Crystal, System, Method, Remark, Result
gas-phase oxygen atom transfer (OAT) reaction of VOCl3 with CO forming VCl3 and CO2, -, ωB97M-V//ωB97X-D3(BJ), this method missed its lab check on transition metals' reaction enthalpies, reaction enthalpy at 298 K -54.0 kJ/mol; Gibbs energy of reaction at 100 °C and 1 bar -59.4 kJ/mol; Gibbs energy of reaction at 200 °C and 1 bar -60.2 kJ/mol; Gibbs energy of reaction at 300 °C and 1 bar -60.8 kJ/mol; Gibbs energy of reaction at 400 °C and 1 bar -61.3 kJ/mol
reaction WF6* + Si* → WF5* + SiF* on Si-terminated tetragonal WSi2(112), -, optB88-vdW//rev-vdW-DF2, the same calculation in rev-vdW-DF2 missed its lab check; DFT didn't follow the whole path, activation barrier from the separately adsorbed reactants 1.02 eV
Si(100)-(2×1) surface with every surface dimer terminated by one H per atom, "etch step (*Ge)(*Si)(*SiH)SiF + HF(g) + H2O(g) → (*Ge)(*SiH)SiF2 + *SiH + H2O(g) (HF breaking the Si-Si back bond, with H2O as the proton's relay; Ge in place of one of the site's Si neighbours), 1.18 nm² cell", rev-vdW-DF2//r2SCAN+rVV10, r2SCAN+rVV10 missed its lab check on barriers; a higher saddle may lie on the way; the saddle covers only a later part of the step, activation barrier (from the adsorbed state) 1.18 eV; transition-state energy (relative to the separated reactants) 0.39 eV
Ru(0001) (clean surface), "tetrakis(dimethylamido)titanium adsorbed, 1.01 nm² cell, gas at 10 Pa", transition-state theory on r2SCAN+rVV10, crowded by its periodic images, "log10 of the equilibrium fractional coverage by the intact molecule, ignoring reactions (250 °C) 0.0"